Calculated properties

MgZn2In2Se6 [P1] by r2SCAN => V/N 26.5 A^3/atom
perovskite potassium tantalate, +1.5% axial strain in the [110] direction by HSE06+BSE => n(589 nm) with excitonic effects 2.388 [experimental value: unstrained KTaO3 (cubic perovskite, Pm-3m): refractive index = 2.24 (single crystal, paraelectric phase)]
KBaHgSb [F4̄3m, #216] by PBEsol (remark: doubtful) => static dielectric constant ε0 30.8
HgZnSn2Bi4 [I-4] by HSE06 => electronic density of states near the Fermi level (within about 0.2 eV) 0.044 states/eV per atom